Calculated properties

Within MS1, a (110)-oriented CaAuInGa surface (Cmc21) (4.2 Å thick) (remark: doubtful) is found to have a near-Fermi-level density of states (DOS, window half-width ≈ 0.2 eV) of 0.803 states/eV per atom. A sheet of MnSnS4 was studied in HSE06, where its electron affinity χ equals 5.76 eV. GdCoC2 (Cc) was studied in HSE06, where its magnetic moment per atom equals 1.75 μ_B/atom. SrPdSb (P63/mmc) was studied in SCAN+rVV10, where its near-Fermi-level density of states (DOS, window half-width ≈ 0.4 eV) equals 0.659 states/eV per atom. Within PBEsol, a (101)-oriented film of tantalum diarsenide (ca. 10 Å thick, outermost arsenic exchanged for germanium) is found to have a WF of 4.67 eV. a (110)-oriented RuCuAl3 surface (I4mm) (4.4 Å thick) was studied in MACE-MPA-0 (machine-learned potential), where its surface energy per unit area equals 1.30 J/m2. Within r²SCAN+SOC, the Ti_Pd (q = 0) defect (site 3 of 5) in TiPd14Sn (P4/mmm) (periodic cell with 32 atoms) is found to have a near-Fermi-level density of states (DOS, window half-width ≈ 0.4 eV) of 0.800 states/eV per atom. A neutral Ga vacancy (site 5 of 5) in In3Ga5As8 (Pm) (32-atom cell, from the pure elements) was studied in LDA (remark: doubtful: it includes the strain energy of another functional's geometry), where its E_f equals 3.19 eV.